1. triclinic NaGaP2Se3S3 in P1: PET-OMat-S+D3(BJ) (machine-learned potential) formation energy per atom -0.5 eV atom⁻¹
2. tetragonal ZrVSi in P4/nmm: DFT-HSE06 formation energy per atom -0.9 eV atom⁻¹
3. rhombohedral ScSb3Se6 in R3m: r2SCAN+D3(BJ) formation energy per atom -0.7 eV atom⁻¹
4. tetragonal VTaMoRu in P4mm: PBEsol+SOC (remark: doubtful: it includes the strain energy of another functional's geometry) formation energy per atom -0.2 eV atom⁻¹
5. tetragonal LiTaN2 in I-42d: MS-B86bl formation energy per atom -0.9 eV atom⁻¹
6. monoclinic AlGaSTe2 in Cc: DFT-r2SCAN formation energy per atom -0.6 eV atom⁻¹
7. hexagonal Mo2W3N5 in P-6m2: optB88-vdW (remark: doubtful: it includes the strain energy of another functional's geometry) formation energy per atom -0.4 eV atom⁻¹
8. tetragonal Lu3Si2N3O4 in I-4m2: DFT-HSE06 formation energy per atom -2.3 eV atom⁻¹